Calculated properties

SevenNet-l3i5 (machine-learned potential) predicts that CsRbHfCl$_6$ [F$\bar{4}$3m, #216] has an atomic volume of 33 Å3/atom.